Calculated properties

## Rh2Pd (space group P-3m1), (0001) surface, 13.2 Å film
WC results
E_vac − E_F: 5.40 eV

## Sc2CoSiGe (space group C2/m), (001) surface, 8.3 Å film
r2SCAN+rVV10 results
E_vac − E_F: 3.53 eV

## MgScGa (space group No. 62), (001) slab, 12.5 Å thin film
GGA-PBEsol results
E_vac − E_F: 3.95 eV

## Y3IrO (space group No. 63), (100) slab, 7.3 Å thin film
r²SCAN results
E_vac − E_F: 3.11 eV